Computed values

We ran r²SCAN on Ag<sub>3</sub>CN<sub>3</sub>O<sub>6</sub>S (#2) and found that its m<sub>e</sub>* is 1.30 mₑ.
When CrW<sub>3</sub>O<sub>12</sub> (chromium tungsten oxide) (#1) is calculated with r²SCAN, the m<sub>e</sub>* is 5.00 mₑ.
We ran r²SCAN+U on Co(SO4)F (P-1) and found that its m<sub>e</sub>* is 7.70 mₑ.
We ran r²SCAN+rVV10 on KLiSrBr4 (P21/m) and found that its m<sub>e</sub>* is 0.38 mₑ.
When C<sub>8</sub>H<sub>26</sub>Br<sub>6</sub>O<sub>4</sub>S<sub>4</sub>Te (#2) is calculated with r²SCAN+rVV10, the m<sub>e</sub>* is 3.60 mₑ.
When rhombohedral La2FeSnO6 (R-3) is calculated with r²SCAN+U, the m<sub>e</sub>* is 0.73 mₑ.
When BaYCo4O7 (Cc) is calculated with r²SCAN+U, the m<sub>e</sub>* is 16.00 mₑ.
When Rb<sub>3</sub>MoF<sub>7</sub> (rubidium molybdenum fluoride) (#8) is calculated with r²SCAN+U, the m<sub>e</sub>* is 9.30 mₑ.
When RbCdNpTe<sub>3</sub> (rubidium cadmium neptunium telluride) (#11) is calculated with r²SCAN+rVV10, the m<sub>e</sub>* is 0.47 mₑ.
We ran r²SCAN on Ge<sub>2</sub>La<sub>6</sub>S<sub>14</sub>V (#143) and found that its m<sub>e</sub>* is 1.20 mₑ.
When InTa(PO4)2(SO4) (Cc) is calculated with r²SCAN, the m<sub>e</sub>* is 4.20 mₑ.
We ran r²SCAN on Ga<sub>2</sub>O<sub>7</sub>Rb<sub>2</sub>Sb<sub>2</sub> (#164) and found that its m<sub>e</sub>* is 0.86 mₑ.
When Br<sub>2</sub>Cs<sub>8</sub>O<sub>3</sub> (#12) is calculated with r²SCAN+rVV10, the m<sub>e</sub>* is 0.46 mₑ.
We ran r²SCAN+rVV10 on BaCaMnTe<sub>3</sub> (barium calcium manganese telluride) (#63) and found that its m<sub>e</sub>* is 0.54 mₑ.
We ran r²SCAN+U on MgMn2(PO4)2F2 (P-1) and found that its m<sub>e</sub>* is 5.90 mₑ.
We ran r²SCAN+rVV10 on Tl<sub>2</sub>HgSnCl<sub>4</sub> (thallium mercury tin chloride) (#12) and found that its m<sub>e</sub>* is 0.39 mₑ.
When AgGaI4 (I-4) is calculated with r²SCAN+rVV10, the m<sub>e</sub>* is 1.20 mₑ.
We ran r²SCAN+rVV10 on AuSbCl6 (P-1) and found that its m<sub>e</sub>* is 0.92 mₑ.
We ran r²SCAN+rVV10 on C<sub>3</sub>H<sub>5</sub>N<sub>5</sub> (#14) and found that its m<sub>e</sub>* is 9.80 mₑ.
We ran r²SCAN+rVV10 on RbNp<sub>2</sub>Cl<sub>7</sub> (rubidium neptunium chloride) (#65) and found that its m<sub>e</sub>* is 8.20 mₑ.
When Sr<sub>2</sub>BiAmO<sub>6</sub> (strontium bismuth americium oxide) (#14) is calculated with r²SCAN, the m<sub>e</sub>* is 2.90 mₑ.
When MnPuF6 (Fm-3m) is calculated with r²SCAN+U, the m<sub>e</sub>* is 4.80 mₑ.
When pseudowollastonite (CaSiO3) (C2/c) is calculated with r²SCAN, the m<sub>e</sub>* is 0.49 mₑ.
We ran r²SCAN on KYMo2O8 (P-3m1) and found that its m<sub>e</sub>* is 1.80 mₑ.
When Ba<sub>2</sub>Ge<sub>2</sub>MgO<sub>7</sub> (#113) is calculated with r²SCAN, the m<sub>e</sub>* is 0.43 mₑ.
We ran r²SCAN on K<sub>4</sub>ZnF<sub>6</sub> (potassium zinc fluoride) (#167) and found that its m<sub>e</sub>* is 0.56 mₑ.
When monoclinic MnH2C6O4S (C2/c) is calculated with r²SCAN+rVV10, the m<sub>e</sub>* is 7.30 mₑ.
We ran r²SCAN+rVV10 on Sm(IO<sub>3</sub>)<sub>3</sub>·2H<sub>2</sub>O (#2) and found that its m<sub>e</sub>* is 2.20 mₑ.
We ran r²SCAN on K<sub>4</sub>Na<sub>2</sub>O<sub>15</sub>Si<sub>6</sub> (#15) and found that its m<sub>e</sub>* is 0.52 mₑ.
We ran r²SCAN on O<sub>6</sub>Pb<sub>2</sub>SbTm (#15) and found that its m<sub>e</sub>* is 0.42 mₑ.
We ran r²SCAN+rVV10 on C5H8N6OS2 (P-1) and found that its m<sub>e</sub>* is 7.80 mₑ.
We ran r²SCAN on K<sub>3</sub>Tl<sub>3</sub>PtO<sub>8</sub> (potassium thallium platinum oxide) (#166) and found that its m<sub>e</sub>* is 0.58 mₑ.